Formula, Space group, System, Functional, Remark, Calculated band gap Eg [eV], measured
Y4Hf3O12, P-1, -, HSE06, -, 5.87, -
monoclinic CoRh (001) surface, C2/m, 8.6 Å thick, PBEsol, -, 0.00, -
Cs2RbKCd4Sb4, C2/m, -, CAM-B3LYP, -, 3.49, -
TaW3Mo4, Immm, "(100) surface, 7.9 Å film", HSE06, -, 0.00, -
trigonal S₃Sc₂, P3̄m1, "isolated sheet, 2 monolayers", HSE06+D3, -, 2.81, bulk S3Sc2 (Fddd): band gap 2.8 eV
monoclinic Ag₂AlGaPt₂, Pm, -, HISS+SOC, -, 0.00, -
tetragonal As₂CaY₂ (100) surface, P4/mbm, 11.6 Å thick, v2-sregTM, -, 0.00, -
tetragonal Al₃NbNi₂ (110) surface, P4/mmm, 8.1 Å thick, r2SCAN, -, 0.00, -
Hf2TaSSe5, Cm, "sheet, 2 layers", r2SCAN+D3(BJ), -, 0.00, -
tetragonal MgRh₂Zn₂ (100) surface, P4/mbm, 13.8 Å thick, LDA, -, 0.00, -
tetragonal Al₂BaS₄ (100) surface, P4/nbm, 11.5 Å thick, HISS+SOC, -, 4.93, "bulk Al2BaS4 (cubic, Pa-3): band gap 4.1 eV"
Mg4PdAu2, R-3m, "(0001) surface, 7.3 Å film", HSE06, -, 0.00, -
TeSe2, C2/m, -, evGW0@r2SCAN, -, 0.62, -
orthorhombic CuLaO₃ (010) surface, Pbcm, 12.6 Å thick, r2SCAN, -, 0.85, -
PdCd, -, "(110) film, about 11 Å thick", TM, -, 0.00, -
rhombohedral LiPo₂Y, R3̄m, -, HSE12, -, 1.56, -
HfCoSi, P4/nmm, "(100) surface, 7.4 Å film", HSE06, -, 0.00, -
TiSnSe4, P2/c, "sheet, 2 layers", r2SCAN+D3(BJ), -, 0.50, -
monoclinic GeS₂Se₂Sn, C2/m, -, rev-vdW-DF2, doubtful: the gap is so narrow that the bands may be crossed or inverted, 0.11, -
monoclinic AgAuCaGeS₂Se₂, C2, -, PBEsol0, -, 2.39, -
tetragonal FePd₄ (110) surface, I4/m, 4.3 Å thick, PBEsol, -, 0.00, -
orthorhombic C₂Ge₃, Imm2, -, MS2, -, 0.00, -
rhombohedral AgBi₆In₁₂ (101̄1) surface, R3̄, 16.2 Å thick, PBEsol, -, 0.00, -
Ag2GeS2Te, Imm2, "(010) surface, 17.8 Å film", HSE06, -, 1.08, -